r²SCAN+rVV10 predicts that a C atom (bonded to H and 2 C, and to O of the surface) of intact adsorbed aniline on Ir(111)-(2×2) with 0.25 ML of O in fcc sites (surface coverage 0.98 nm⁻²) (remark: a bond of the surface opens) has a C–H bond length of 1.11 Å, a shortest C–C bond length of 1.51 Å, a largest bonded C–C distance of 1.52 Å, an interatomic distance of the C-O bond (adsorbate to substrate) of 1.39 Å and a height h above the top non-H atom of the adsorbate-free slab of 1.4 Å. r²SCAN+rVV10 predicts that a C atom (in a molecule with no bond to the surface; bonded to 2 H, N and C) of intact adsorbed (3-aminopropyl)triethoxysilane on OH-terminated amorphous SiO2 (4.1 OH nm⁻²) (surface coverage 0.69 nm⁻²) (remark: one small patch, and a learned potential made the glass; the surface is metastable, as it has a lower form) has a C–H bond length of 1.09 Å, a C–N bond length of 1.47 Å, a d_C-C of 1.52 Å and a height h above the top non-H atom of the adsorbate-free slab of 1.1 Å.